[r2SCAN+rVV10] Co (0001), bare, MoCl5 adsorbed on a full inhibitor layer of ethanol (bound by EtOH → C2H5O* + ½ H2; 5.4 per nm²), simulation cell cross-section 1.47 nm² (remark: it binds more strongly between the inhibitors; the adsorbed precursor is ionized, so this holds only at about one per cell): shortest distance from the molecule's Cl to an inhibitor's H = 2.73 Å, height of the precursor's Mo above the undisturbed layer's top heavy atom = 2.9 Å, net Bader charge of the adsorbed molecule = -0.82 e